Calculated properties

Crystal  Functional  Sb height above the topmost atoms of the clean surface [Å]  Sb displacement from the ideal lattice site [Å]  Minimum Sb–Cu interatomic distance [Å]  Sb Bader charge [e]  Largest host-lattice atomic displacement u_max [Å]
Sb in place of one Cu atom in the top plane of the Cu(100) surface  rev-vdW-DF2  0.65  0.65  2.66  0.05  0.07